DFT results

At the HSE06 on r2SCAN+rVV10 geometries level, P3̅m1 HfS2 with Re at 1.7×10²¹ cm⁻³ on 11.1% of Hf sites (periodically doped bulk layered solid, neutral dopants, cell held at the pristine r2SCAN+rVV10 size and shape, no spin-orbit interaction) (remark: not checked against measurements) shows an average position of the lowest minority-spin Re d state in the conduction band above E_VBM of 2.28 eV, a minimum energy of the lowest spin-minority Re d level in the CB, measured from the valence band maximum of 2.22 eV, a top of the lowest minority-spin Re d level in the conduction band above the valence band edge of 2.38 eV, an occupation of the lowest Re d level in the conduction band in the minority-spin channel of 0.0 % and a Re contribution to the lowest Re d level in the conduction band, minority-spin channel of 54 %.